ωB97X-D3(BJ) gives the product complex of the gas-phase protolysis IrCp(CO)2 + HI → IrI(CO)2 + CpH (S = 0) an Ir-C internuclear distance for the bond broken in going from reactants to products of 2.16 Å, a Mayer bond index of the Ir-C bond that the reaction cleaves of 2.26, a H-I internuclear distance for the bond broken in going from reactants to products of 2.96 Å, a Mayer bond index of the H-I bond that the reaction cleaves of 0.00, an Ir-I bond distance (bond that forms during the reaction) of 2.67 Å and a bond order (Mayer) of the Ir–I bond formed on going from reactants to products of 0.70.
ωB97X-D3(BJ) gives an intermediate of the gas-phase silylation Ir(EtCp)(cod) + SiH4 → Ir(SiH3)(cod) + EtCpH (singlet, whose only reacting bonds are the old Ir-C and the new Ir-Si; EtCpH: 1-ethylcyclopentadiene, cod: 1,5-cyclooctadiene) an Ir-C internuclear distance for the bond broken in going from reactants to products of 2.18 Å, a Mayer bond index of the Ir-C bond that the reaction cleaves of 1.13, a H-Si internuclear distance for the bond broken in going from reactants to products of 2.37 Å, a Mayer bond index of the H-Si bond that the reaction cleaves of 0.12, an Ir-Si bond distance (bond that forms during the reaction) of 2.32 Å and a bond order (Mayer) of the Ir–Si bond formed on going from reactants to products of 1.01.
ωB97X-D3(BJ) gives gaseous Ir(CO)4 (name: tetracarbonyliridium) a r(Ir-C) (center to ligand) of 1.932 Å, a smallest ∠(C–Ir–C) of 93 degrees and a max. bond angle C-Ir-C of 152 degrees.
PBE0-D3(BJ) predicts that gaseous [Ir(CO)4]2 has a d_Ir-C (central atom-ligand bond) of 1.912 Å, an intrinsic atomic orbital partial charge on the central iridium of 0.65 e, a net Bader charge on the Ir center of 0.54 e and a distance between the two central atoms of 2.860 Å.
ωB97X-D3(BJ) predicts that the entrance-channel complex of the gas-phase Ir(CH2CHCH2)(CO)3 + AlH3 → IrH(CO)3 + AlH2(CH2CHCH2) exchange reaction (S = 0) has an Ir-C internuclear distance for the bond broken in going from reactants to products of 2.16 Å, a Mayer bond index of the Ir-C bond that the reaction cleaves of 1.77, an Al-H internuclear distance for the bond broken in going from reactants to products of 1.61 Å, a Mayer bond index of the Al-H bond that the reaction cleaves of 0.95, an Ir-H bond distance (bond that forms during the reaction) of 3.43 Å and a bond order (Mayer) of the Ir–H bond formed on going from reactants to products of 0.00.
ωB97X-D3(BJ) gives the transition state of the gas-phase ligand exchange Ir(MeCp)(cod) + Al(CH3)3 → Ir(CH3)(cod) + Al(MeCp)(CH3)2 (singlet path; cod: 1,5-cyclooctadiene) a d(Ir–C) of the breaking bond of 2.17 Å, a Mayer bond index of the breaking Ir···C bond of 1.12, a d(Al–C) of the breaking bond of 2.60 Å, a Mayer bond index of the breaking Al···C bond of 0.21, a forming Ir–C bond length of 2.13 Å and a Mayer bond index for the forming Ir-C bond of 0.95.
ωB97X-D3(BJ) predicts that gaseous Ir(CO)2 (name: dicarbonyliridium) has a r(Ir-C) (center to ligand) of 1.927 Å and a bond angle ∠(C–Ir–C) of 180 degrees.
ωB97X-D3(BJ) gives gaseous IrMeCl2⁻ (doublet, anion of: dichloro(methyl)iridium) an iridium–carbon distance of 2.009 Å, a r(Ir-Cl) (center to ligand) of 2.286 Å, a C-Ir-Cl bond angle (min.) of 93 degrees, a largest carbon–iridium–chlorine bond angle of 94 degrees and a bond angle ∠(Cl–Ir–Cl) of 173 degrees.
ωB97X-D3(BJ) gives gas-phase ligand exchange between IrCl3 and Al(CH3)3 to form Ir(CH3)Cl2 and Al(CH3)2Cl an interatomic distance R(Ir-C) of the newly created bond in the first product of 2.01 Å, an Ir–C Mayer bond order in the first product (new bond) of 1.03, a q_Ir (Hirshfeld, product 1) of 0.26 e, a length of the new aluminum–chlorine bond in the second reaction product of 2.11 Å, a MBO of the newly formed Al–Cl bond in product 2 of 1.14 and a Hirshfeld charge on Al in the second product of 0.58 e.
ωB97X-D3(BJ) predicts that the reactant complex of the gas-phase ligand exchange IrCp(CO)2 + AlH3 → IrH(CO)2 + AlH2Cp (singlet) has an Ir-C internuclear distance for the bond broken in going from reactants to products of 2.23 Å, a Mayer bond index of the Ir-C bond that the reaction cleaves of 1.85, an Al-H internuclear distance for the bond broken in going from reactants to products of 1.61 Å, a Mayer bond index of the Al-H bond that the reaction cleaves of 0.93, an Ir-H bond distance (bond that forms during the reaction) of 3.34 Å and a bond order (Mayer) of the Ir–H bond formed on going from reactants to products of 0.00.
ωB97X-D3(BJ) predicts that the reactant complex of the gas-phase protolysis Ir(EtCp)(cod) + HI → Ir(cod)I + EtCpH (singlet; EtCpH: 1-ethylcyclopentadiene, cod: 1,5-cyclooctadiene) has an Ir-C internuclear distance for the bond broken in going from reactants to products of 2.19 Å, a Mayer bond index of the Ir-C bond that the reaction cleaves of 1.96, a H-I internuclear distance for the bond broken in going from reactants to products of 1.64 Å, a Mayer bond index of the H-I bond that the reaction cleaves of 0.86, an Ir-I bond distance (bond that forms during the reaction) of 4.14 Å and a bond order (Mayer) of the Ir–I bond formed on going from reactants to products of 0.04.
ωB97X-D3(BJ) gives gaseous IrMe2 (name: dimethyliridium) a r(Ir-C) (center to ligand) of 1.982 Å and a bond angle ∠(C–Ir–C) of 119 degrees.
ωB97X-D3(BJ) predicts that the first-order saddle point on the gas-phase ligand-exchange pathway from Ir(CH2CHCH2)(CO)3 + SiH2Cl2 to IrCl(CO)3 + SiH2ClCH2CHCH2 (singlet PES) has a d(Ir–C) of the breaking bond of 2.30 Å, a Mayer bond index of the breaking Ir···C bond of 0.92, a d(Si–Cl) of the breaking bond of 2.38 Å, a Mayer bond index of the breaking Si···Cl bond of 0.67, a forming Ir–Cl bond length of 3.26 Å and a Mayer bond index for the forming Ir-Cl bond of 0.17.
ωB97X-D3(BJ) predicts that the transition state of the gas-phase protolysis Ir(EtCp)(cod) + CH3OH → Ir(CH3O)(cod) + EtCpH (singlet path; EtCpH: 1-ethylcyclopentadiene, cod: 1,5-cyclooctadiene) has a d(Ir–C) of the breaking bond of 2.29 Å, a Mayer bond index of the breaking Ir···C bond of 0.76, a d(H–O) of the breaking bond of 1.35 Å, a Mayer bond index of the breaking H···O bond of 0.27, a forming Ir–O bond length of 2.04 Å and a Mayer bond index for the forming Ir-O bond of 0.46.
ωB97X-D3(BJ) predicts that the transition state of the gas-phase silylation Ir(C2H4)2Cp + SiH4 → Ir(C2H4)2(SiH3) + CpH (step 1 of 2 on the singlet surface) has an Ir-C internuclear distance for the bond broken in going from reactants to products of 2.16 Å, a Mayer bond index of the Ir-C bond that the reaction cleaves of 1.63, a H-Si internuclear distance for the bond broken in going from reactants to products of 1.51 Å, a Mayer bond index of the H-Si bond that the reaction cleaves of 0.82, an Ir-Si bond distance (bond that forms during the reaction) of 2.95 Å and a bond order (Mayer) of the Ir–Si bond formed on going from reactants to products of 0.19.
ωB97X-D3(BJ) predicts that the product complex of the gas-phase silylation IrCp(CO)2 + SiH4 → Ir(SiH3)(CO)2 + CpH (singlet) has an Ir-C internuclear distance for the bond broken in going from reactants to products of 2.15 Å, a Mayer bond index of the Ir-C bond that the reaction cleaves of 1.99, a H-Si internuclear distance for the bond broken in going from reactants to products of 4.87 Å, a Mayer bond index of the H-Si bond that the reaction cleaves of 0.00, an Ir-Si bond distance (bond that forms during the reaction) of 2.38 Å and a bond order (Mayer) of the Ir–Si bond formed on going from reactants to products of 0.80.
ωB97X-D3(BJ) predicts that the gas-phase protolysis Ir(EtCp)(cod) + CH3OH → Ir(CH3O)(cod) + EtCpH (EtCpH: 1-ethylcyclopentadiene, cod: 1,5-cyclooctadiene) has an Ir–C bond distance (reacting bond, first reactant) of 2.21 Å, a Mayer bond order in reactant 1 of the Ir–C bond involved in the reaction of 1.95, an atomic charge of Ir in the first reactant from Hirshfeld population analysis of 0.19 e, a R_H–O (reacting bond in reactant 2) of 0.96 Å and a BO_Mayer(H–O) of the reacting bond in reactant 2 of 0.98.
ωB97X-D3(BJ) gives an intermediate of the gas-phase ligand exchange Ir(MeCp)(cod) + AlH3 → IrH(cod) + AlH2(MeCp) (singlet, with both the old and the new bonds; cod: 1,5-cyclooctadiene) an Ir-C internuclear distance for the bond broken in going from reactants to products of 2.26 Å, a Mayer bond index of the Ir-C bond that the reaction cleaves of 1.03, an Al-H internuclear distance for the bond broken in going from reactants to products of 1.85 Å, a Mayer bond index of the Al-H bond that the reaction cleaves of 0.36, an Ir-H bond distance (bond that forms during the reaction) of 1.68 Å and a bond order (Mayer) of the Ir–H bond formed on going from reactants to products of 0.58.
ωB97X-D3(BJ) predicts that the product complex of the gas-phase protolysis Ir(MeCp)(chd) + HI → Ir(chd)I + MeCpH (singlet; MeCpH: 1-methylcyclopentadiene, chd: 1,3-cyclohexadiene) has an Ir-C internuclear distance for the bond broken in going from reactants to products of 2.14 Å, a Mayer bond index of the Ir-C bond that the reaction cleaves of 2.16, a H-I internuclear distance for the bond broken in going from reactants to products of 2.76 Å, a Mayer bond index of the H-I bond that the reaction cleaves of 0.00, an Ir-I bond distance (bond that forms during the reaction) of 2.66 Å and a bond order (Mayer) of the Ir–I bond formed on going from reactants to products of 0.77.
ωB97X-D3(BJ) predicts that the exit-channel complex of the gas-phase Ir(CH2CHCH2)(CO)3 + Si2H6 → IrH(CO)3 + CH2CHCH2SiH2SiH3 ligand exchange (S = 0) has an Ir-C internuclear distance for the bond broken in going from reactants to products of 2.16 Å, a Mayer bond index of the Ir-C bond that the reaction cleaves of 1.27, a Si-H internuclear distance for the bond broken in going from reactants to products of 4.57 Å, a Mayer bond index of the Si-H bond that the reaction cleaves of 0.00, an Ir-H bond distance (bond that forms during the reaction) of 1.62 Å and a bond order (Mayer) of the Ir–H bond formed on going from reactants to products of 0.80.
ωB97X-D3(BJ) predicts that gaseous Ir(CO)4⁻ (singlet, anion of: tetracarbonyliridium) has a r(Ir-C) (center to ligand) of 1.908 Å, a smallest ∠(C–Ir–C) of 109 degrees and a max. bond angle C-Ir-C of 110 degrees.
ωB97X-D3(BJ) gives the product complex of the gas-phase protolysis Ir(CH2CHCH2)(CO)3 + CH3OH → Ir(CH3O)(CO)3 + CH3CHCH2 (singlet) an Ir-C internuclear distance for the bond broken in going from reactants to products of 2.15 Å, a Mayer bond index of the Ir-C bond that the reaction cleaves of 1.26, a H-O internuclear distance for the bond broken in going from reactants to products of 2.32 Å, a Mayer bond index of the H-O bond that the reaction cleaves of 0.00, an Ir-O bond distance (bond that forms during the reaction) of 2.03 Å and a bond order (Mayer) of the Ir–O bond formed on going from reactants to products of 0.58.
ωB97X-D3(BJ) predicts that the reactant complex of the gas-phase protolysis Ir(C2H4)2Cp + HCOOH → Ir(C2H4)2(HCOO) + CpH (singlet) has an Ir-C internuclear distance for the bond broken in going from reactants to products of 2.19 Å, a Mayer bond index of the Ir-C bond that the reaction cleaves of 2.01, a H-O internuclear distance for the bond broken in going from reactants to products of 0.99 Å, a Mayer bond index of the H-O bond that the reaction cleaves of 0.86, an Ir-O bond distance (bond that forms during the reaction) of 3.49 Å and a bond order (Mayer) of the Ir–O bond formed on going from reactants to products of 0.00.
ωB97X-D3(BJ) predicts that the transition state of the gas-phase silylation Ir(CH2CHCHCH2)Cp + SiH4 → Ir(CH2CHCHCH2)(SiH3) + CpH (step 2 of 2 on the singlet surface) has an Ir-C internuclear distance for the bond broken in going from reactants to products of 2.10 Å, a Mayer bond index of the Ir-C bond that the reaction cleaves of 1.23, a H-Si internuclear distance for the bond broken in going from reactants to products of 2.37 Å, a Mayer bond index of the H-Si bond that the reaction cleaves of 0.12, an Ir-Si bond distance (bond that forms during the reaction) of 2.36 Å and a bond order (Mayer) of the Ir–Si bond formed on going from reactants to products of 0.82.